Computed values

* half-Heusler TaCoSn (space group F-43m), at 600 K: DFT (r2SCAN) cubic-to-harmonic force ratio in percent at classical thermal displacements 16, Γ_4ph as a percentage of Γ_total for heat-carrying phonons 6, percentage contribution of tunneling to thermal conductivity 1
* RuB2 (space group Pmmn): HSE06 + spin-orbit coupling intrinsic Seebeck coefficient along the a axis at 300 K 7 μV K⁻¹, intrinsic Seebeck coefficient along the a axis at 600 K 13 μV K⁻¹, intrinsic Seebeck coefficient along the a axis at 900 K 16 μV K⁻¹, S_b (undoped, 300 K) 2 μV K⁻¹, S_b (undoped, 600 K) 3 μV K⁻¹, S_b (undoped, 900 K) 5 μV K⁻¹
* V3Zn2N (space group P4132): DFT (r2SCAN) (remark: without LO-TO splitting) highest phonon wavenumber at q = 0 (without LO–TO splitting) 622 cm-1
* B2 O16 S4 Zn1 (space group P2₁/c): DFT (r2SCAN) wavenumber of the highest-lying longitudinal polar phonon 1414 cm-1
* Ag₂TiF₆ (silver hexafluorotitanate) (space group P4₂/mnm): DFT (r2SCAN) E above hull 11 meV atom⁻¹, E_coh 4.34 eV per atom, density ρ 4.51 g/cc
* Te2 V3 (space group I4/mmm): r²SCAN+rVV10 NN V–V separation 2.63 angstrom, shortest V–Te distance 2.78 angstrom
* Al1 Cr2 Mn1 Se6 (space group R3), 300 K: DFT (r2SCAN) heat-carrier mean free path (median) 37 nm, median speed of heat-carrying phonons 2.4 km s⁻¹, median phonon lifetime (heat-carrying modes) 13 ps
* F1 Mo1 O4 P1 (space group C2/m), 600 K: r²SCAN+U frequency at 50% cumulative lattice thermal conductivity for 100 nm grains 84 cm-1, frequency at 90% cumulative lattice thermal conductivity for 100 nm grains 343 cm-1
* Cd1 Hg1 Mg2 Se4 (space group I4̄2m): r²SCAN + spin-orbit coupling intrinsic carrier concentration n_i at T = 900 K 4.1e+15 per cm³
* Ba1 O4 Sr3 (space group Cmmm): DFT (r2SCAN) mean coefficient of linear thermal expansion at 100 K 8.3 ppm/K, mean coefficient of linear thermal expansion at 200 K 12.3 ppm/K, mean coefficient of linear thermal expansion at 300 K 13.5 ppm/K, mean coefficient of linear thermal expansion at 400 K 13.9 ppm/K, mean coefficient of linear thermal expansion at 500 K 14.2 ppm/K, mean coefficient of linear thermal expansion at 700 K 14.4 ppm/K
* K1 O8 S2 V1 (space group C2/m): r²SCAN+U shortest S–O distance 1.45 angstrom, shortest V–O distance 2.00 angstrom, shortest K–O distance 2.83 angstrom
* Ba3In2O5Cl2 (space group I4/mmm): DFT (r2SCAN) electron Fröhlich parameter α_e 2.65, stabilisation energy of the electron polaron 95 meV, polaron effective mass m*_p (electron) 0.58 m0, hole Fröhlich coupling constant 4.76, polaron binding energy for holes 176 meV, averaged LO-phonon energy E_LO 35 meV
* CaGeS2 (space group Pmc21): DFT (r2SCAN) wavenumber ν̃ of the most intense IR line 142 cm-1, IR intensity of the most intense mode 1058 km/mol, total IR intensity 2418 km/mol, wavenumber of the highest-lying longitudinal polar phonon 370 cm-1
* Cs3 F3 H12 N4 (space group I4̄3d): DFT (r2SCAN) Cs RMS displacement per axis at 298 K 0.160 angstrom, N RMS displacement per axis at 298 K 0.171 angstrom, H RMS displacement per axis at 298 K 0.205 angstrom, F RMS displacement per axis at 298 K 0.171 angstrom
* Ge1 Mn1 Sr1 (space group P4/nmm), 300 K: r²SCAN+rVV10 heat-carrier mean free path (median) 24 nm, median speed of heat-carrying phonons 2.2 km s⁻¹, median phonon lifetime (heat-carrying modes) 11 ps
* Mg2 N3 Ta1 (space group C2/m), hole carriers: HSE06 + spin-orbit coupling thermoelectric power at 900 K and a carrier density of 1e+18 cm⁻³ 721 μV K⁻¹, thermoelectric power at 900 K and a carrier density of 1e+19 cm⁻³ 524 μV K⁻¹, thermoelectric power at 900 K and a carrier density of 1e+20 cm⁻³ 333 μV K⁻¹, thermoelectric power at 900 K and a carrier density of 1e+21 cm⁻³ 167 μV K⁻¹